{"compound": "clean β-Si₃N₄(10-10) slab", "system": "surface N atom (bonded to 3 Si; 2.0 Å below the adsorbate-free surface's top heavy atom; one of 2 alike) beside reacted AlMe3 (split into CH3Al (on N) and 2 × CH3 (on Si)), coverage 0.76 per nm²", "method": "HSE06 ΔSCF on r2SCAN+rVV10 geometries", "remark": "its lab check passed, but had no case like this; other products may be lower", "N 1s core-level binding energy (CLBE, from the surface's pre-adsorption vacuum level, aligned to one measured peak) [eV]": 403.46, "N 1s binding energy shift relative to the substrate peak [eV]": -0.13}